Simulation summary

Formula & System & Functional & Remark & Bond distance R(Br–Ti) [Å] & Height relative to the topmost heavy atom of the surface before adsorption [Å] \\
\hline
clean CoSi2(111) surface with Si–Co–Si trilayer termination & Br atom (in Br3Ti; bonded to Ti) of reacted TiBr4 (split into Br3Ti (on Co and Si) and Br (on Co and Si)), surface concentration Γ = 0.91 nm⁻² & r²SCAN+rVV10 & other products may be lower & 2.40 & 3.3 \\